Simulation summary

Q: What does PBEsol give for PdZn5 (010) (space group Amm2) (4.2 Å film)?
A: The calculated band gap E_g is 0.00 eV.

Task: estimate the r2SCAN result for a (100) film of Sr2NiO3Cl (about 8 Å thick, with Mn for the outermost Ni).
Answer: calculated band gap E_g 0.21 eV

Task: estimate the PBEsol result for Mg5Cu (10-10) (space group P-62m) (9.2 Å film).
Answer: calculated band gap E_g 0.00 eV

Q: What does PBEsol give for the (100) surface of Cs2AgCuBr6 (space group I4/mmm) (7.4 Å film)?
A: The calculated band gap E_g is 0.70 eV.

Task: estimate the HISS+SOC result for TaVMoC2 (11-20) (space group R3m) (9.1 Å film).
Answer: calculated band gap E_g 0.00 eV

Q: What does HSE03 give for FePt4Zn (110) (space group P4/mmm) (5.8 Å film)?
A: The calculated band gap E_g is 0.00 eV.

Q: What does HSE06 give for Sr6RhGa2 (space group P-62m)?
A: The calculated band gap E_g is 0.00 eV.

Task: estimate the HSE06 result for Fe2Co3Ni4 (space group C2/m).
Answer: calculated band gap E_g 0.00 eV

Task: estimate the PBEsol result for SrBiO2Br (010) (space group P21/m) (10.6 Å film).
Answer: calculated band gap E_g 3.09 eV

Q: What does SCAN give for Zr2Ag3PdSn2 (space group Pn-3m)?
A: The calculated band gap E_g is 0.00 eV.

Task: estimate the HSEsol result for the (110) surface of Ni5Ge (space group Cmme) (6.0 Å film).
Answer: calculated band gap E_g 0.00 eV

Task: estimate the HSE06 result for Cs2KIrH6 (110) (space group Fm-3m) (9.3 Å film).
Answer: calculated band gap E_g 2.74 eV

Q: What does r2SCAN give for the (0001) surface of Cu3In (space group P63/mmc) (10.7 Å film)?
A: The calculated band gap E_g is 0.00 eV.

Task: estimate the HSE06 result for Zr5In (100) (space group Cmmm) (8.8 Å film).
Answer: calculated band gap E_g 0.00 eV

Q: What does HSE06 give for V2Fe2PtNi3 (space group I4mm)?
A: The calculated band gap E_g is 0.00 eV.

Q: What does PBEsol give for Sn3Si5C4Ge4 (space group Cm)?
A: The calculated band gap E_g is 0.00 eV.

Q: What does PBEsol give for GeSiCSn (100) (space group Pmm2) (9.0 Å film)?
A: The calculated band gap E_g is 0.00 eV.

Q: What does SCAN+rVV10 give for Sc2SbS (001) (space group Pnma) (19.6 Å film)?
A: The calculated band gap E_g is 0.00 eV.

Task: estimate the HSE06 result for Sr2AsI (11-20) (space group R-3m) (4.6 Å film).
Answer: calculated band gap E_g 1.82 eV

Q: What does HSE06 give for CoCr2Se4 (001) (space group C2/m) (10.9 Å film)?
A: The calculated band gap E_g is 0.00 eV.

Q: What does r2SCAN give for the (001) surface of Ta6W5Al (space group Immm) (6.8 Å film)?
A: The calculated band gap E_g is 0.00 eV.

Task: estimate the PBEsol result for FeNiGe (11-20) (space group P63/mmc) (8.0 Å film) (remark: not the ground state).
Answer: calculated band gap E_g 0.00 eV

Task: estimate the HSE06 result for NbRh (100) (space group Pmma) (6.8 Å film).
Answer: calculated band gap E_g 0.00 eV
When bulk NbRh (phase not stated) is measured, the band gap is 0 eV (a metal, no gap).

Task: estimate the r2SCAN result for NiAs-type scandium monotelluride (11-20) (18.2 Å film).
Answer: calculated band gap E_g 0.00 eV

Q: What does optPBE-vdW give for cobalt (0001) (space group P6/mmm) (11.2 Å film)?
A: The calculated band gap E_g is 0.00 eV.
When bulk Co (P63/mmc) is measured, the band gap is 0 eV (a metal, no gap).

Task: estimate the PBEsol result for ordered Fe2Ga0.5Al2.5 (space group P4/mmm).
Answer: calculated band gap E_g 0.00 eV

Q: What does HSE06 give for Rh4Ni5 (space group I4/mmm)?
A: The calculated band gap E_g is 0.00 eV.

Q: What does CAM-B3LYP give for Al4InAs2Sb3 (space group Cm)?
A: The calculated band gap E_g is 4.37 eV.

Task: estimate the HSEsol result for a freestanding sheet of SnPt2Se6 (space group P-31m) (1 layer).
Answer: calculated band gap E_g 2.23 eV

Q: What does BEEF-vdW give for TiNb2Cu (110) (space group P4mm) (9.2 Å film)?
A: The calculated band gap E_g is 0.00 eV.

Q: What does PBEsol give for TlNiGaF6 (space group P312)?
A: The calculated band gap E_g is 1.56 eV.

Task: estimate the r2SCAN+SOC result for the (001) surface of Hf2ZrCN2 (space group Immm) (9.7 Å film).
Answer: calculated band gap E_g 0.00 eV